With r2SCAN+rVV10 shifted to the HSE06 gap, we obtain for TlPbInBr$_{6}$ (P$\bar{3}$1c) a long-wavelength limit of the optical refractive index n$_{∞}$ of 2.05, an electronic dielectric constant of 4.19, an index of refraction n for 589 nm light of 2.14, an optical birefringence (λ → ∞) of 0.045, a double refraction for 589 nm light of 0.050 and a V-number of 15. Calculations on Tb$_{5}$C$_{2}$Br$_{9}$ (P2$_{1}$/c) with r2SCAN+rVV10 shifted to the HSE06 gap yield a long-wavelength limit of the optical refractive index n$_{∞}$ of 2.22, an electronic dielectric constant of 4.94, an index of refraction n for 589 nm light of 2.30, an optical birefringence (λ → ∞) of 0.082, a double refraction for 589 nm light of 0.093 and a direct absorption onset at α = 1 μm⁻¹ of 1.73 eV.